First-principles data

According to DFT-r2SCAN, C49 HfSi2 has an imaginary part of the interband dielectric function at 0.5 eV of 31, an imaginary part of the interband dielectric function at 0.75 eV of 30, an imaginary part of the interband dielectric function at 1 eV of 27, an imaginary part of the interband dielectric function at 1.25 eV of 25, an imaginary part of the interband dielectric function at 1.5 eV of 23 and an imaginary part of the interband dielectric function at 2 eV of 25.